We ran r2SCAN+rVV10 on one H2 molecule in amorphous Ga2O3 network (at one supercell's bottleneck, ringed by 5 Ga and 5 O atoms and centred 1.68 Å from the nearest atom of the empty host, with a closest H–O contact of 1.93 Å) (remark: not checked against measurements; a learned potential made the glass; bonds of the glass change; for the intact gas, which may also react with the glass) and found that its barrier to permeation (highest point of the easiest path through the glass, relative to the free gas) is 2.11 eV, its barrier to diffusion (highest point of the easiest path through the glass, relative to the lowest site) is 2.05 eV and its zero-point correction to the barrier to permeation is 0.17 eV.